At the PBEsol level, FeCo3Ni2 (space group C2/m) (remark: without LO-TO splitting) shows a top zone-centre optical mode of 295 cm⁻¹.